Crystal, Case, Functional, Remark, XPS chemical shift of Hf 4f7/2 from the substrate component [eV]
monoclinic HfO₂(1̄11) fluorinated to 18.3 F atoms/nm², "surface Hf atom (bonded to 4 F and 4 O; 2.2 Å below the adsorbate-free surface's top heavy atom) beside intact adsorbed AsH3, adsorbed at an areal density of 0.76/nm²", HSE06 ΔSCF on r²SCAN+rVV10 geometries, "its lab check passed, but had no case like this; the surface is metastable, as it has a lower form; a bond of the surface opens; less sure for a transition metal in a compound", 1.02